Simulation summary

Formula; Space group; Case; Method; Remark; Ionization potential [eV]
(111) cuprite-structure Ag₂O surface; -; d_slab = 5.4 Å; DFT (r2SCAN); -; 5.40
(11-20) rhombohedral Cd₂PCl surface; #160; d_slab = 10.8 Å; WC; -; 4.93
(001) rock-salt MgSe surface; #225; d_slab = 16.3 Å; rSCAN; -; 5.57
(010) orthorhombic Cd₂MnS₃ surface; #44; d_slab = 18.1 Å; DFT-PBEsol; -; 5.02
ZrS₂; -; 2D form, at an in-plane biaxial strain of -0.75%; DFT (LDA); -; 6.48
orthorhombic ordered Sn₀.₅Ge₀.₅S; #26; 2D form, 1 ML; DFT-PBEsol; doubtful; 5.11
(11-20) trigonal ordered ZnS₀.₅Te₀.₅ surface; #156; d_slab = 8.1 Å; DFT-PBEsol; -; 5.50
Ge5Si; Imm2; (100) surface, 8.1 Å film, hydrogen-capped; PBE0@PBE; -; 5.24
monoclinic CuGaBr₄; #10; 2D form, 3-layer; DFT (LDA); -; 5.51
(110) chalcopyrite AgGaS₂ surface; #122; d_slab = 4.1 Å; DFT-PBE; -; 6.33
(100) orthorhombic PbCdS₂ surface; #31; d_slab = 7.7 Å; DFT (LDA); -; 5.48
(11-20) trigonal MgCdZnO₃ surface; #156; d_slab = 8.4 Å; DFT-PBE; -; 5.45
VCrBr₃Cl₃; -; 2D form; DFT-PBEsol; doubtful; 5.62
(11-20) trigonal HfNbCrN₃ surface; #156; d_slab = 9.5 Å; DFT (r2SCAN); doubtful; 3.49
(10-10) 4H-SiC surface; -; H-terminated 8.0 Å slab; DFT (r2SCAN); -; 5.21
(010) monoclinic ordered GaAs₀.₅P₀.₅ surface; #8; d_slab = 11.7 Å; DFT (r2SCAN); -; 5.42
(11-20) rhombohedral LuScNi₂Sb₂ surface; #160; d_slab = 4.3 Å; DFT-PBE; -; 3.56
BaSnF4; P4/nmm; sheet, 1 layer; PBE+D3(BJ); -; 5.57
(100) orthorhombic GaAl₂AsSb₂ surface; #44; d_slab = 6.4 Å; DFT-PBEsol; -; 5.02
(100) tetragonal LaSi₂TaO₈ surface; #119; d_slab = 6.9 Å; DFT-PBE; -; 7.32
In2SbBi; R3m; (11-20) surface, 9.5 Å film; LAK; -; 4.47
trigonal MoSeTe; #164; 2D form, 3-layer; DFT (LDA); doubtful; 4.37
CdHg4S5; Imm2; (100) surface, 6.2 Å film; DFT-PBEsol; -; 5.58
monoclinic ordered MoS₀.₅Se₁.₅; #10; 2D form, 3-layer; vdW-DF-cx; doubtful; 4.93
CsAg3S2; C2/m; (100) surface, 21.9 Å film; DFT (LDA); -; 4.20
(11-20) rhombohedral ordered Si₀.₅Ge₀.₂₅Sn₀.₂₅ surface; #160; H-terminated 6.1 Å slab; DFT-PBEsol; -; 4.72
zinc-blende AlP; F-43m; (110) surface, 13.6 Å film; HSE06@PBE; -; 6.18
BaCaZr2O6; Imm2; (100) surface, 11.7 Å film; DFT (LDA); -; 5.81
Li3PS2Se2; Fmm2; (110) surface, 5.8 Å film; HSE06@PBE; doubtful: the step to a band edge, which was taken from another method's bands, may not hold here; 6.11
(100) orthorhombic ordered Ga₀.₆Al₀.₄P₀.₈As₀.₂ surface; #44; d_slab = 5.9 Å; HSE06@PBE; -; 5.92
monoclinic AlBr₃; #12; 2D form, 3-layer; HSE06@PBE; -; 7.72
(110) cubic InN surface; #216; d_slab = 10.6 Å; DFT-PBEsol; -; 5.25